Task: estimate the PBEsol on HSE06 geometries result for Co substituting for Si in 4H-silicon carbide (P6₃mc, #186) (4H polytype, charge -2, spin 3/2, on the hexagonal site of Si, about C3v symmetry, nucleus: C with 3 Si at 1.82 Å and 1 Co at 2.03 Å, 2.03 Å from the atom with the most spin).
Answer: isotropic ¹³C hyperfine coupling a 3.34 MHz, axial ¹³C hyperfine coupling b (A∥ = a + 2b) 2.64 MHz and net spin on the atom (in its Voronoi cell) 0.094 electrons